Computed values

Compound, Space group, System, Functional, Volume [Å³/atom]
monoclinic Si2GeSn, Cm, -2.4% uniaxial strain parallel to [100], DFT (PBE), 24.9
MnVO2F4, P31, -, PBE+U, 13.1